Relaxed structures from a DFT study of these cases:
- ZrCl4 adsorbed on a full inhibitor layer of (dimethylamino)trimethylsilane (bound by SiMe3(NMe2) + H* → SiC3H9* + C2H7N; 2.5 per nm²) on amorphous HfO2 with 6.7 OH per nm²
- the reaction O-H* + ZrCl4 → O-ZrCl3* + HCl at a full inhibitor layer of (dimethylamino)trimethylsilane (bound by SiMe3(NMe2) + H* → SiC3H9* + C2H7N; 2.5 per nm²) on amorphous HfO2 with 6.7 OH per nm²
- the reaction O-[C3H9Si]* + ZrCl4 → O-ZrCl3* + [C3H9Si]Cl at a full inhibitor layer of (dimethylamino)trimethylsilane (bound by SiMe3(NMe2) + H* → SiC3H9* + C2H7N; 2.5 per nm²) on amorphous HfO2 with 6.7 OH per nm²
- ZrCl4 adsorbed on a full inhibitor layer of (dimethylamino)trimethylsilane (bound by SiMe3(NMe2) + H* → SiC3H9* + C2H7N; 2.5 per nm²), less one molecule per cell, on amorphous HfO2 with 6.7 OH per nm²
- the reaction O-H* + ZrCl4 → O-ZrCl3* + HCl at a full inhibitor layer of (dimethylamino)trimethylsilane (bound by SiMe3(NMe2) + H* → SiC3H9* + C2H7N; 2.5 per nm²), less one molecule per cell, on amorphous HfO2 with 6.7 OH per nm²
- the reaction O-[C3H9Si]* + ZrCl4 → O-ZrCl3* + [C3H9Si]Cl at a full inhibitor layer of (dimethylamino)trimethylsilane (bound by SiMe3(NMe2) + H* → SiC3H9* + C2H7N; 2.5 per nm²), less one molecule per cell, on amorphous HfO2 with 6.7 OH per nm²

They can include metastable forms and reference structures, such as a clean host or a free molecule. Learned potentials proposed many of the starting structures, and made any amorphous part.

A slab (C6H30Hf28O63Si2), relaxed in r2SCAN+rVV10 with the first 49 atoms held:
129
Lattice="11.0452 0 0 -0.3012 10.8186 0 0 0 30" pbc="T T F"
H 3.936 6.808 6
O 4.147 7.473 6.655
H 0.503 1.544 7.021
H 2.618 3.776 7.005
O 1.034 0.885 7.479
O 1.971 3.436 7.627
H 6.892 8.544 7.691
O 1.544 9.102 7.87
O 9.528 8.735 8.066
Hf 3.057 7.979 8.209
H 4.377 10.627 8.22
O 2.018 6.307 8.3
O 4.565 9.685 8.312
O 6.901 8.257 8.61
Hf -0.088 9.996 8.559
O 10.165 4.413 8.75
Hf 2.333 1.742 8.914
O 4.261 1.958 8.916
Hf 1.026 4.792 8.981
H 6.879 6.044 8.958
O 9.872 0.572 9.287
O 6.962 5.309 9.578
O 7.571 2.533 9.751
Hf 8.725 8.243 9.782
O 1.72 0.124 9.932
Hf 5.617 9.168 10.042
O 1.548 3.061 10.13
Hf 8.717 4.309 10.109
O 3.958 7.954 10.117
Hf 5.618 2.347 10.356
O 9.403 6.454 10.389
O 10.53 9.066 10.431
O 5.564 0.263 10.567
Hf 8.797 1.012 10.78
O 7.66 9.826 10.836
O 0.983 5.385 10.872
O 5.046 4.194 10.951
O 6.887 7.56 10.973
O 9.74 2.813 11.216
Hf 6.206 5.764 11.69
O 1.466 8.172 11.661
Hf 0.733 10.249 11.7
Hf -0.152 6.857 11.828
Hf 0.517 3.438 11.92
O 7.726 4.499 11.956
O 4.279 2.079 12.061
O 6.846 1.814 12.203
Hf 3.387 7.977 12.179
O 5.192 9.052 12.168
O 9.965 0.175 12.262
O 0.995 1.491 12.349
O 4.181 6.121 12.348
Hf 5.163 0.299 12.628
O 10.291 5.044 12.601
O 2.786 10.185 12.55
Hf 7.388 8.704 12.741
Hf 4.043 3.959 12.819
O 9.409 8.103 12.79
O 2.077 3.98 13.153
O 6.754 6.895 13.472
O 6.703 10.47 13.48
Hf 7.494 3.149 13.592
O 5.811 4.308 13.606
O 0.446 9.914 13.732
O 0.379 6.886 13.925
Hf 10.788 1.071 13.994
O -0.059 3.164 14.215
O 3 8.111 14.242
O 8.863 1.743 14.271
O 4.466 0.069 14.526
Hf 10.23 5.163 14.586
Hf 10.147 8.612 14.75
O 8.29 4.706 14.823
O 7.949 8.78 14.833
Hf 2.25 10.081 14.754
O 3.886 2.812 14.912
H 5.797 4.888 14.938
O 6.549 1.9 15.047
Hf 7.901 0.152 15.14
O 1.56 1.238 15.08
Hf 1.871 3.341 15.118
O 3.218 5.232 15.107
Hf 7.425 6.715 15.375
Hf 1.905 6.821 15.38
O 9.623 10.536 15.401
O 9.462 6.854 15.63
O 0.762 5.049 15.816
O 5.881 5.333 15.864
O 0.989 8.638 15.87
Hf 4.866 1.414 15.965
O 3.099 10.76 16.688
O 6.209 10.805 16.691
Hf 4.191 4.82 16.868
O 6.61 7.723 16.911
H 6.077 9.889 16.995
O 2.523 3.468 17.18
O 2.945 6.568 17.198
H 0.056 1.567 17.324
H 10.385 3.195 17.331
H 2.785 0.043 17.419
O 5.112 2.921 17.473
H 5.993 7.249 17.483
C 10.963 2.476 17.918
H 5.992 3.022 17.852
H 7.71 4.231 17.968
H 3.043 7.071 18.009
H 8.244 5.876 18.287
Si 1.547 3.184 18.501
O 4.997 5.603 18.529
H 10.353 2.205 18.786
C 7.815 4.984 18.756
H 0.789 5.515 18.793
H 2.29 0.919 19.263
C 1.286 4.777 19.427
H 8.557 4.61 19.467
C 2.4 1.948 19.614
Si 6.201 5.414 19.623
H 3.467 2.165 19.692
H 2.236 5.201 19.765
H 6.71 7.817 19.863
H 5.688 3.071 20.313
H 0.666 4.608 20.311
H 1.976 1.982 20.621
C 6.428 7.016 20.551
C 5.75 4.041 20.812
H 5.505 7.312 21.055
H 4.778 4.233 21.274
H 7.21 6.938 21.31
H 6.487 3.953 21.614

A slab (C6Cl4H30Hf28O63Si2Zr), relaxed in r2SCAN+rVV10 with the first 49 atoms held:
134
Lattice="11.0452 0 0 -0.3012 10.8186 0 0 0 30" pbc="T T F"
H 3.936 6.808 6
O 4.147 7.473 6.655
H 0.503 1.544 7.021
H 2.618 3.776 7.005
O 1.034 0.885 7.479
O 1.971 3.436 7.627
H 6.892 8.544 7.691
O 1.544 9.102 7.87
O 9.528 8.735 8.066
Hf 3.057 7.979 8.209
H 4.377 10.627 8.22
O 2.018 6.307 8.3
O 4.565 9.685 8.312
O 6.901 8.257 8.61
Hf -0.088 9.996 8.559
O 10.165 4.413 8.75
Hf 2.333 1.742 8.914
O 4.261 1.958 8.916
Hf 1.026 4.792 8.981
H 6.879 6.044 8.958
O 9.872 0.572 9.287
O 6.962 5.309 9.578
O 7.571 2.533 9.751
Hf 8.725 8.243 9.782
O 1.72 0.124 9.932
Hf 5.617 9.168 10.042
O 1.548 3.061 10.13
Hf 8.717 4.309 10.109
O 3.958 7.954 10.117
Hf 5.618 2.347 10.356
O 9.403 6.454 10.389
O 10.53 9.066 10.431
O 5.564 0.263 10.567
Hf 8.797 1.012 10.78
O 7.66 9.826 10.836
O 0.983 5.385 10.872
O 5.046 4.194 10.951
O 6.887 7.56 10.973
O 9.74 2.813 11.216
Hf 6.206 5.764 11.69
O 1.466 8.172 11.661
Hf 0.733 10.249 11.7
Hf -0.152 6.857 11.828
Hf 0.517 3.438 11.92
O 7.726 4.499 11.956
O 4.279 2.079 12.061
O 6.846 1.814 12.203
Hf 3.387 7.977 12.179
O 5.192 9.052 12.168
O 9.978 0.184 12.244
O 1.004 1.497 12.335
O 4.19 6.13 12.352
Hf 5.172 0.304 12.632
O 10.285 5.047 12.603
O 2.786 10.181 12.551
Hf 4.032 3.951 12.816
O 9.401 8.114 12.83
Hf 7.394 8.7 12.754
O 2.063 4.026 13.151
O 6.785 6.875 13.474
O 6.735 10.473 13.48
Hf 7.475 3.161 13.58
O 5.8 4.332 13.608
O 0.444 9.899 13.727
O 0.382 6.872 13.938
Hf 10.789 1.079 13.973
O -0.051 3.166 14.211
O 3.002 8.092 14.249
O 8.859 1.784 14.261
O 4.479 0.041 14.519
Hf 10.246 5.159 14.591
Hf 2.247 10.078 14.748
O 3.859 2.77 14.75
O 8.277 4.735 14.817
Hf 10.154 8.618 14.795
H 5.749 4.945 14.926
O 7.875 8.743 14.914
O 1.57 1.232 15.033
O 6.504 1.882 14.991
Hf 7.89 0.209 15.143
Hf 1.879 3.338 15.11
O 3.227 5.202 15.154
O 9.596 10.545 15.308
Hf 7.447 6.685 15.358
Hf 1.917 6.807 15.401
O 9.463 6.837 15.634
O 0.771 5.028 15.832
O 5.848 5.404 15.849
Hf 4.792 1.473 15.908
O 0.989 8.636 15.87
O 6.185 10.718 16.682
O 3.093 10.809 16.652
Hf 4.201 4.866 16.936
O 2.666 3.361 17.138
O 6.577 7.553 17.146
H 10.826 2.387 17.226
O 2.925 6.573 17.239
O 5.201 2.996 17.341
H 0.702 0.9 17.436
H 6.149 3.089 17.535
H 2.677 10.686 17.509
H 6.04 6.882 17.64
Cl 8.216 2.473 17.792
C 0.405 1.828 17.928
H 3.118 7.205 17.947
Cl 8.898 9.349 18.122
Zr 6.473 9.453 18.077
Si 1.871 2.8 18.513
O 5.117 5.641 18.548
H 7.804 1.597 18.724
H 10.808 1.566 18.772
H 0.779 4.985 18.869
Cl 4.283 8.865 18.972
H 8.141 5.301 19.101
H 4.02 1.746 19.297
H 2.663 0.62 19.419
C 2.958 1.667 19.531
C 1.386 4.314 19.481
H 7.828 6.964 19.586
H 2.265 4.875 19.817
Cl 6.953 0.264 19.942
H 6.04 2.974 19.921
C 7.648 5.92 19.856
Si 5.84 5.474 20.031
H 0.812 4.045 20.372
H 2.85 1.898 20.594
C 5.692 3.719 20.635
H 8.164 5.748 20.805
H 4.657 3.478 20.884
H 3.944 6.505 21.259
C 5.034 6.548 21.328
H 5.32 7.597 21.273
H 6.279 3.596 21.55
H 5.315 6.174 22.317

A slab (C6Cl3H29Hf28O63Si2Zr), relaxed in r2SCAN+rVV10 with the first 49 atoms held:
132
Lattice="11.0452 0 0 -0.3012 10.8186 0 0 0 30" pbc="T T F"
H 3.936 6.808 6
O 4.147 7.473 6.655
H 0.503 1.544 7.021
H 2.618 3.776 7.005
O 1.034 0.885 7.479
O 1.971 3.436 7.627
H 6.892 8.544 7.691
O 1.544 9.102 7.87
O 9.528 8.735 8.066
Hf 3.057 7.979 8.209
H 4.377 10.627 8.22
O 2.018 6.307 8.3
O 4.565 9.685 8.312
O 6.901 8.257 8.61
Hf -0.088 9.996 8.559
O 10.165 4.413 8.75
Hf 2.333 1.742 8.914
O 4.261 1.958 8.916
Hf 1.026 4.792 8.981
H 6.879 6.044 8.958
O 9.872 0.572 9.287
O 6.962 5.309 9.578
O 7.571 2.533 9.751
Hf 8.725 8.243 9.782
O 1.72 0.124 9.932
Hf 5.617 9.168 10.042
O 1.548 3.061 10.13
Hf 8.717 4.309 10.109
O 3.958 7.954 10.117
Hf 5.618 2.347 10.356
O 9.403 6.454 10.389
O 10.53 9.066 10.431
O 5.564 0.263 10.567
Hf 8.797 1.012 10.78
O 7.66 9.826 10.836
O 0.983 5.385 10.872
O 5.046 4.194 10.951
O 6.887 7.56 10.973
O 9.74 2.813 11.216
Hf 6.206 5.764 11.69
O 1.466 8.172 11.661
Hf 0.733 10.249 11.7
Hf -0.152 6.857 11.828
Hf 0.517 3.438 11.92
O 7.726 4.499 11.956
O 4.279 2.079 12.061
O 6.846 1.814 12.203
Hf 3.387 7.977 12.179
O 5.192 9.052 12.168
O 9.973 0.177 12.247
O 0.998 1.491 12.335
O 4.187 6.122 12.348
O 2.791 10.18 12.544
Hf 5.163 0.299 12.625
O 10.288 5.046 12.597
Hf 7.395 8.697 12.748
Hf 4.038 3.964 12.814
O 9.402 8.11 12.819
O 2.077 3.967 13.149
O 6.775 6.874 13.475
O 6.723 10.469 13.471
Hf 7.491 3.152 13.585
O 5.807 4.308 13.599
O 0.45 9.903 13.729
O 0.38 6.882 13.929
Hf 10.794 1.076 13.976
O -0.06 3.169 14.21
O 3.007 8.105 14.246
O 8.867 1.761 14.255
O 4.466 0.081 14.512
Hf 10.238 5.167 14.582
O 8.276 4.736 14.806
Hf 10.159 8.611 14.787
Hf 2.25 10.08 14.757
O 3.9 2.823 14.941
H 5.77 4.926 14.896
O 7.888 8.748 14.891
O 6.552 1.889 15.038
Hf 7.9 0.174 15.127
O 1.57 1.237 15.051
Hf 1.865 3.34 15.126
O 3.217 5.209 15.086
O 9.608 10.537 15.326
Hf 7.434 6.688 15.363
Hf 1.925 6.808 15.398
O 9.454 6.84 15.633
O 0.764 5.057 15.811
O 5.854 5.373 15.825
O 0.991 8.631 15.868
Hf 4.859 1.417 15.963
O 6.205 10.708 16.667
O 3.118 10.762 16.661
Hf 4.189 4.782 16.864
O 6.54 7.6 17.104
H 0.022 1.566 17.233
O 2.497 3.471 17.17
O 2.977 6.523 17.201
H 10.36 3.205 17.309
O 5.082 2.874 17.486
H 5.949 6.944 17.548
H 2.723 10.609 17.524
C 10.934 2.454 17.86
H 3.208 7.131 17.922
H 7.653 3.813 17.975
Zr 6.442 9.5 18.145
H 5.771 2.835 18.158
H 8.35 5.416 18.202
Cl 8.855 9.329 18.211
O 5.149 5.58 18.444
Si 1.53 3.097 18.487
H 10.321 2.142 18.712
C 7.838 4.594 18.718
H 0.818 5.424 18.9
Cl 4.258 8.779 19
H 2.032 0.759 19.154
H 3.44 1.796 19.435
H 8.549 4.193 19.446
C 2.35 1.751 19.488
C 1.314 4.65 19.489
Si 6.297 5.243 19.578
Cl 6.758 0.442 19.817
H 2.276 5.051 19.823
H 7.397 7.457 19.864
H 5.323 3.056 20.342
H 0.712 4.457 20.38
H 2.07 1.827 20.542
C 6.798 6.791 20.497
C 5.61 4.007 20.795
H 5.941 7.339 20.891
H 4.723 4.42 21.282
H 7.447 6.533 21.339
H 6.34 3.778 21.574

A slab (C6Cl4H30Hf28O63Si2Zr), relaxed in r2SCAN+rVV10 with the first 49 atoms held:
134
Lattice="11.0452 0 0 -0.3012 10.8186 0 0 0 30" pbc="T T F"
H 3.936 6.808 6
O 4.147 7.473 6.655
H 0.503 1.544 7.021
H 2.618 3.776 7.005
O 1.034 0.885 7.479
O 1.971 3.436 7.627
H 6.892 8.544 7.691
O 1.544 9.102 7.87
O 9.528 8.735 8.066
Hf 3.057 7.979 8.209
H 4.377 10.627 8.22
O 2.018 6.307 8.3
O 4.565 9.685 8.312
O 6.901 8.257 8.61
Hf -0.088 9.996 8.559
O 10.165 4.413 8.75
Hf 2.333 1.742 8.914
O 4.261 1.958 8.916
Hf 1.026 4.792 8.981
H 6.879 6.044 8.958
O 9.872 0.572 9.287
O 6.962 5.309 9.578
O 7.571 2.533 9.751
Hf 8.725 8.243 9.782
O 1.72 0.124 9.932
Hf 5.617 9.168 10.042
O 1.548 3.061 10.13
Hf 8.717 4.309 10.109
O 3.958 7.954 10.117
Hf 5.618 2.347 10.356
O 9.403 6.454 10.389
O 10.53 9.066 10.431
O 5.564 0.263 10.567
Hf 8.797 1.012 10.78
O 7.66 9.826 10.836
O 0.983 5.385 10.872
O 5.046 4.194 10.951
O 6.887 7.56 10.973
O 9.74 2.813 11.216
Hf 6.206 5.764 11.69
O 1.466 8.172 11.661
Hf 0.733 10.249 11.7
Hf -0.152 6.857 11.828
Hf 0.517 3.438 11.92
O 7.726 4.499 11.956
O 4.279 2.079 12.061
O 6.846 1.814 12.203
Hf 3.387 7.977 12.179
O 5.192 9.052 12.168
O 9.948 0.153 12.265
O 0.968 1.465 12.328
O 4.172 6.11 12.327
O 10.294 5.031 12.593
O 2.814 10.178 12.565
Hf 5.155 0.306 12.65
Hf 4.013 4.018 12.744
Hf 7.387 8.696 12.735
O 9.406 8.086 12.776
O 2.101 3.776 13.174
O 6.742 6.875 13.467
O 6.691 10.452 13.478
Hf 7.451 3.108 13.629
O 5.726 4.209 13.67
O 0.457 9.894 13.722
O 0.386 6.869 13.899
Hf 10.786 1.057 13.985
O 8.86 1.733 14.249
O -0.078 3.148 14.232
O 3.025 8.094 14.228
O 4.43 0.234 14.557
Hf 10.203 5.144 14.576
Hf 10.168 8.588 14.74
Hf 2.265 10.089 14.745
O 8.247 4.685 14.839
O 7.953 8.758 14.814
H 5.745 4.971 14.962
O 3.176 5.119 14.979
Hf 7.925 0.121 15.127
O 1.572 1.206 15.065
O 6.562 1.814 15.101
Hf 1.829 3.305 15.199
Hf 7.423 6.728 15.383
Hf 1.929 6.8 15.36
O 9.64 10.512 15.379
O 3.867 2.794 15.563
O 9.459 6.833 15.605
O 0.747 5.067 15.773
O 5.811 5.445 15.868
O 0.988 8.583 15.851
Hf 4.973 1.233 16.231
Hf 4.124 4.604 16.747
O 3.139 10.523 16.659
O 6.293 10.606 16.681
H 6.58 3.419 16.775
O 6.698 7.782 16.942
H 10.099 3.2 17.02
H 6.267 9.663 16.961
O 3.114 6.504 17.072
H -0.001 1.717 17.295
O 5.815 3.089 17.267
O 2.291 3.624 17.303
H 2.648 10.438 17.481
H 6.163 7.344 17.61
C 10.7 2.652 17.752
H 3.13 6.929 17.936
H 0.216 5.949 18.168
Si 1.093 3.626 18.472
H 10.02 2.378 18.563
H 4.335 8.98 18.719
O 4.513 4.828 18.777
Cl 4.671 1.245 18.951
C 0.608 5.348 18.99
Cl 7.913 4.474 19.101
H 4.665 7.274 19.144
H 7.621 8.783 19.262
Zr 5.723 3.556 19.414
H 1.467 5.863 19.43
C 4.396 8.258 19.538
H 6.934 10.398 19.481
H 1.91 1.665 19.778
H 10.88 5.292 19.761
C 1.675 2.711 19.983
H 3.412 8.169 20.008
C 7.194 9.469 19.997
H 2.555 3.169 20.44
H 0.877 2.733 20.731
H 7.958 9.692 20.745
Si 5.685 8.748 20.806
Cl 5.45 3.193 21.748
Cl 6.255 6.957 21.707
H 4.653 10.801 21.692
C 4.983 9.851 22.119
H 4.127 9.379 22.606
H 5.727 10.071 22.887

A slab (C3Cl3H21Hf28O63SiZr), relaxed in r2SCAN+rVV10 with the first 49 atoms held:
120
Lattice="11.0452 0 0 -0.3012 10.8186 0 0 0 30" pbc="T T F"
H 3.936 6.808 6
O 4.147 7.473 6.655
H 0.503 1.544 7.021
H 2.618 3.776 7.005
O 1.034 0.885 7.479
O 1.971 3.436 7.627
H 6.892 8.544 7.691
O 1.544 9.102 7.87
O 9.528 8.735 8.066
Hf 3.057 7.979 8.209
H 4.377 10.627 8.22
O 2.018 6.307 8.3
O 4.565 9.685 8.312
O 6.901 8.257 8.61
Hf -0.088 9.996 8.559
O 10.165 4.413 8.75
Hf 2.333 1.742 8.914
O 4.261 1.958 8.916
Hf 1.026 4.792 8.981
H 6.879 6.044 8.958
O 9.872 0.572 9.287
O 6.962 5.309 9.578
O 7.571 2.533 9.751
Hf 8.725 8.243 9.782
O 1.72 0.124 9.932
Hf 5.617 9.168 10.042
O 1.548 3.061 10.13
Hf 8.717 4.309 10.109
O 3.958 7.954 10.117
Hf 5.618 2.347 10.356
O 9.403 6.454 10.389
O 10.53 9.066 10.431
O 5.564 0.263 10.567
Hf 8.797 1.012 10.78
O 7.66 9.826 10.836
O 0.983 5.385 10.872
O 5.046 4.194 10.951
O 6.887 7.56 10.973
O 9.74 2.813 11.216
Hf 6.206 5.764 11.69
O 1.466 8.172 11.661
Hf 0.733 10.249 11.7
Hf -0.152 6.857 11.828
Hf 0.517 3.438 11.92
O 7.726 4.499 11.956
O 4.279 2.079 12.061
O 6.846 1.814 12.203
Hf 3.387 7.977 12.179
O 5.192 9.052 12.168
O 9.95 0.153 12.262
O 0.969 1.466 12.328
O 4.172 6.11 12.327
O 10.295 5.032 12.593
O 2.814 10.178 12.564
Hf 5.154 0.305 12.651
Hf 4.015 4.017 12.743
Hf 7.385 8.694 12.736
O 9.406 8.086 12.778
O 2.101 3.782 13.173
O 6.739 6.875 13.469
O 6.69 10.451 13.477
Hf 7.45 3.107 13.631
O 5.726 4.211 13.668
O 0.457 9.893 13.722
O 0.388 6.869 13.899
Hf 10.787 1.057 13.985
O 8.861 1.734 14.249
O -0.077 3.148 14.23
O 3.025 8.094 14.23
O 4.429 0.236 14.556
Hf 10.203 5.145 14.575
Hf 10.168 8.588 14.741
Hf 2.264 10.092 14.746
O 8.247 4.685 14.841
O 7.95 8.758 14.815
H 5.746 4.97 14.962
O 3.179 5.125 14.98
Hf 7.925 0.122 15.126
O 1.569 1.206 15.065
O 6.565 1.815 15.104
Hf 1.828 3.305 15.197
Hf 7.423 6.728 15.387
Hf 1.93 6.8 15.362
O 9.641 10.511 15.378
O 3.866 2.792 15.56
O 9.46 6.832 15.605
O 0.747 5.069 15.771
O 5.812 5.441 15.87
O 0.987 8.582 15.852
Hf 4.974 1.23 16.234
Hf 4.126 4.598 16.743
O 3.139 10.524 16.656
O 6.294 10.609 16.679
H 6.578 3.405 16.797
H 10.083 3.222 16.992
O 6.713 7.77 16.957
H 6.262 9.672 16.975
O 3.109 6.498 17.087
H -0.046 1.723 17.277
O 5.802 3.08 17.275
O 2.284 3.616 17.297
H 2.666 10.423 17.486
C 10.672 2.667 17.728
H 6.219 7.324 17.651
H 3.03 6.811 17.991
H 0.244 5.961 18.168
H 9.984 2.41 18.538
Si 1.078 3.618 18.457
O 4.482 4.811 18.776
Cl 4.664 1.213 18.968
C 0.6 5.337 18.989
Cl 7.861 4.438 19.195
Zr 5.659 3.52 19.436
H 1.444 5.831 19.478
H 1.877 1.639 19.739
H 10.842 5.274 19.729
C 1.641 2.68 19.96
H 2.515 3.129 20.434
H 0.835 2.689 20.7
Cl 5.329 3.344 21.781
